Task: estimate the r2SCAN+DMFT at 600 K with a fixed double counting result for MoMn<sub>3</sub>B<sub>4</sub> (No. 6).
Answer: proportion of states on the magnetic ions at the poorer edge of the DMFT band gap, defined as 0 if the gap is absent or set by a broad band 0.00 %

Task: estimate the DFT (r2SCAN) result for ZrRh<sub>3</sub>Ge<sub>2</sub> (No. 11).
Answer: mass density 9.81 g/cc, energy above the convex hull of competing phases 16 meV per atom, cohesive energy of the solid 5.75 eV per atom and D(E<sub>F</sub>) 0.35 per eV per atom